First-principles data

O-vacancy defect in an a-Ga-Zn-O film composition of Ga:Zn = 5:1 (atomic), 174-atom model no. 7
functional: HSE06 (relaxed in HSE06)
remark: a learned potential made the glass; not checked against measurements
effective long-range hopping barrier with the deepest site as energy zero, charge +2: 1.34 eV

interstitial H in amorphous Ga-Zn oxide (Ga:Zn = 1:2), mean over samples
functional: DFT-r2SCAN
remark: a learned potential made the glass; the activation energy is too high, to judge by measurements
effective long-range hopping barrier with the deepest site as energy zero, charge +1: 1.38 eV

interstitial H in amorphous InGaZnO4 (cooled at 3 K/ps), 168-atom sample no. 7
functional: HSE06 (relaxed in HSE06)
remark: a learned potential made the glass; the activation energy is too high, to judge by measurements
effective long-range hopping barrier with the deepest site as energy zero, charge +1: 1.15 eV

O-vacancy defect in an a-In-Ga-O film composition of In:Ga = 1:2 (atomic), 180-atom model no. 5
functional: DFT-HSE06
remark: a learned potential made the glass; not checked against measurements
effective long-range hopping barrier with the deepest site as energy zero, charge +2: 1.18 eV

V_O in a-In-Ga-Zn-O (In:Ga:Zn = 3:1:1), 168-atom model no. 4
functional: DD-PBE0
remark: a learned potential made the glass; not checked against measurements; the highest saddle's energy is only estimated
effective long-range hopping barrier with the deepest site as energy zero, charge +2: 1.23 eV

V_O in a-In-Ga-Zn-O (In:Ga:Zn = 4:1:1), 174-atom model no. 1
functional: DFT-HSE06
remark: a learned potential made the glass; not checked against measurements; the highest saddle's energy is only estimated
effective long-range hopping barrier with the deepest site as energy zero, charge +2: 1.40 eV

an O vacancy in amorphous Ga-Zn oxide (Ga:Zn = 1:1), 162-atom sample no. 4
functional: HSE06 (relaxed in HSE06)
remark: a learned potential made the glass; not checked against measurements; corrected for the glass's own relaxation
effective long-range hopping barrier with the deepest site as energy zero, charge +2: 1.98 eV

interstitial H in amorphous In-Zn oxide (In:Zn = 1:3), 153-atom sample no. 6
functional: HISS
remark: a learned potential made the glass; the activation energy is too high, to judge by measurements; the highest saddle's energy is only estimated
effective long-range hopping barrier with the deepest site as energy zero, charge +1: 1.47 eV